Simulation summary

crystal, symmetry, system, functional, remark, relative energy E_rel (reference: R3c ordering) [meV/atom]
AlScO₃, R32, R3 order with 43% unlike pairs, HSEsol, doubtful: it includes the strain energy of another functional's geometry, 48.11